Computed values

Compound	Space group	Theory	Net magnetic moment [μB per atom]
Rb3CuSi4	Ama2, no. 40	r²SCAN	0.00